DFT results

Q: What does rSCAN give for ZnTe in F-43m (-1.5% biaxial strain in the (110) plane, other dimensions held)?
A: The directionally averaged hole effective mass (harmonic mean) is 0.230 m_e, the strain energy Es is 5.820 meV atom⁻¹ and the average in-plane stress (tensile positive) is -1.956 GPa.
In the lab, unstrained ZnTe (zincblende, F-43m) shows a hole mass of 0.65 m_e.